rev-vdW-DF2 gives adsorbed CH$_2$C(C)OH on Ir(211) a nearest surface Ir distance from adsorbate C of 1.98 Å, a nearest surface Ir distance from adsorbate H of 1.87 Å, a d$_{max}$(C-C) within the adsorbate of 1.45 Å, a longest C-H bond length in the adsorbate of 1.19 Å, a C–O bond length in the adsorbate of 1.33 Å and an O–H bond length in the adsorbate of 0.99 Å.